compound; space group; case; functional; result
orthorhombic Na2MgI4; Cmmm, No. 65; -; r2SCAN0; calculated bandgap 5.55 eV
tetragonal silicon(IV) sulfide; I-42d, No. 122; at 1.5 GPa; hybrid DFT (HSE06); volume strain ε_V -4.953 %